DFT results

rev-vdW-DF2 gives Co(Me-amd)2 adsorbed on Co/Si-terminated CoSi(100) precovered with 3.8 I per nm² (1.56 nm² cell, Me-amd: N,N'-dimethylacetamidinate) (remark: the search may have missed a lower arrangement of the layer) a max. C-C bond length (adsorbate) of 1.51 Å.